Computed values

YAlTe3 (space group Ama2), (010) surface by r2SCAN+rVV10 => ionization energy 5.72 eV
CdGeAsP (space group I2_12_12_1), temperature: 300, mass of: Cd, mass: 65.4 by Boltzmann equation in r2SCAN, with Cd's mass set to 65.4 => relative coherence contribution to the lattice thermal conductivity at room temperature (BTE, r2SCAN, one element's mass changed) 0.85 %, four-phonon scattering fraction for heat-carrying modes at room temperature from the Boltzmann transport equation with r2SCAN and an altered atomic mass for one element 11.5 %, phonon MFP at 50% κL accumulation at room temperature from the r2SCAN BTE with the atomic mass of one element modified 222.3 nm, a-axis lattice thermal conductivity κ_lat at room temperature with mass substitution on one element (r2SCAN, phonon BTE) 10.23 W m-1 K-1, b-direction κph at room temperature from the Peierls–Boltzmann equation at the r²SCAN level, with one element assigned a different atomic mass 10.93 W m-1 K-1, lattice thermal conductivity along the c axis at room temperature (BTE, r2SCAN, one element's mass modified) 10.16 W m-1 K-1
InLa2N (space group Cmcm), temperature: 300, mass of: N, mass: 127.6 by Boltzmann equation in the hybrid HSE06, with N's mass set to 127.6 (remark: without scattering by electrons; metallic, and in good metals electrons carry most of the heat; the lattice part leaves out scattering by electrons, so may be too high) => BTE-calculated LTC along the b axis at room temperature using the HSE06 hybrid functional with one element assigned a different mass 1.35 W m-1 K-1, c-axis κL at room temperature (HSE06, phonon BTE, one element's mass modified) 2.80 W m-1 K-1
Ti2VO4 (space group C2/m), temperature: 300 by HSE06 => four-phonon scattering rate normalized to the total rate for heat-carrying phonons at room temperature (BTE at the HSE06 level) 3.4 %, HSE06 BTE mean free path Λ50 at 50% thermal conductivity accumulation at room temperature 40.4 nm
ZnInGaO4 (space group R3m), (11-20) surface by r2SCAN => ionization energy 6.26 eV
SnGa2Te (111) (space group I-42d) by r2SCAN+rVV10 => surface energy per unit area 0.68 J m-2
Cu2SiSe3 (space group Cc), (11-2) surface by r2SCAN+rVV10 => surface energy per unit area 0.57 J m-2
Mg3TeSe2 (space group Cc) by Boltzmann equation in r2SCAN => off-diagonal share of the lattice thermal conductivity at room temperature from r2SCAN Boltzmann transport 1.03 %, ratio of κL in the most conductive direction to that in the least conductive at room temperature (Boltzmann transport, r²SCAN) 1.19, κ_lat along the lowest-conductivity axis (T = 300 K, r²SCAN) 9.50 W m-1 K-1, mean ratio of phonon line width to phonon frequency at room temperature (DFT-BTE, r2SCAN) 0.70 %, r2SCAN BTE lattice thermal conductivity at room temperature, averaged over x, y and z 10.53 W m-1 K-1
FeSi4P4 (space group P1) by HSE06 with spin-orbit coupling, on the junction's k-mesh => calculated Eg of the junction material (with SOC) 1.75 eV
NaPdF3 (space group Pnma) by HSE06 => calculated Eg^dir 3.84 eV, crystal density 4.62 g cm⁻³, formation energy ΔEcp relative to the most competing phases 23 meV/atom
Pt3Se4 (space group P2/m) by r2SCAN => crystal density 9.73 g cm⁻³, formation energy ΔEcp relative to the most competing phases 184 meV/atom, cohesive energy Ec 4.12 eV atom⁻¹, total DOS at the Fermi energy 0.31 per eV per atom
Ir3NiSi2 (space group P2_1/m) by r2SCAN => bulk modulus K 275 GPa
Al4Co3 (11-20) (space group R-3m) by r2SCAN => WF 4.68 eV
Zr2ScN3 (space group Immm) by Meep, on r2SCAN => wire grid polarizer contrast ratio at 248 nm 29.0 dB, transmission of the wire grid at 248 nm 46 %
chalcostibite CuSbS2 (space group Pnma), gap: G0W0, wavelength: 589, thickness: 30 by G₀W₀@r2SCAN => calculated G0W0 band gap to which the spectrum is shifted 1.17 eV; vs observed: optical gap 1.5 eV (surface oxidised to antimony oxide, optical measurements)
Bi (001) (space group C2/m) by r2SCAN+rVV10 => surface energy per unit area 0.38 J m-2; vs observed: Bi (phase not stated): mean surface energy 0.55 J/m² (523 K, approximate value)
SbAsTe3 (space group P2_1/m) by r2SCAN+rVV10 => mean atomic volume 31.1 Å3/atom
Hf6ON (space group R-3) by r2SCAN => net magnetic moment μ 0.00 μB per atom
ZrFeSbO6 (space group P312) by HSE06 => calculated Eg^dir 3.57 eV
ThPtAl (space group P-62m) by linear response in r2SCAN => electron-phonon mass enhancement parameter λ at the r2SCAN level 0.26
rock-salt MgSe by r2SCAN+rVV10 => net magnetic moment μ 0.00 μB per atom
Zn2BaO3 (space group Immm) by HSE06 => calculated Eg^dir 3.66 eV
perovskite YGaO3 (space group Pnma) by r2SCAN => net magnetic moment μ 0.00 μB per atom
Cs3P2 (space group C2/c) by HSEsol => E_form -0.38 eV atom⁻¹
Cr8Re (space group I4/mmm), (101) surface by r2SCAN => surface energy per unit area 2.80 J m-2
YCrO3 (space group Pnma), temperature: 300, grain: 20, mass of: O, mass: 71.0 by Boltzmann equation in r2SCAN, with O's mass set to 71 (remark: without scattering by spins) => r2SCAN Boltzmann-transport lattice thermal conductivity κ_lat at room temperature, averaged over x, y and z, with the mass of one element artificially changed 6.91 W m-1 K-1, lattice thermal conductivity along the most conductive direction at room temperature (BTE, r2SCAN, atomic mass of one element changed) 7.09 W m-1 K-1, smallest principal component of the lattice thermal conductivity tensor at room temperature from the Boltzmann transport equation with r²SCAN and a modified mass for one element 6.79 W m-1 K-1, lattice thermal conductivity anisotropy κ_max/κ_min at room temperature with one element's mass changed (BTE, r2SCAN) 1.04, κ_lat (avg., isotopically pure, 300 K, r2SCAN-BTE, mass of one element modified) 6.97 W m-1 K-1, a-axis lattice thermal conductivity κ_lat at room temperature with mass substitution on one element (r2SCAN, phonon BTE) 7.09 W m-1 K-1
Y4PtCd (space group F-43m) by r2SCAN, from the Fermi surface => mean free-carrier plasma frequency ωpl 1.51 eV
ordered Mg0.75Cd0.25S (space group P-43m) by r2SCAN, of the electrons alone, at long wavelengths => n_max − n_min 0.000, index of refraction (n) 2.034
MoTa3 (015) (space group Immm) by r2SCAN => WF 4.04 eV
GaHfScGe3 (space group Amm2) by r2SCAN => mean atomic volume 17.9 Å3/atom
ε-V4Ag2O11, gap: HSE06, wavelength: 589, thickness: 500 by r2SCAN+D4 with independent particles and HSE06's gap, at long wavelengths => static refractive index in the independent-particle approximation 2.51, IPA birefringence Δn(0) in the static limit 0.111
AlGaAg2S4 (space group I-4) by HSE06 => E_form -0.77 eV atom⁻¹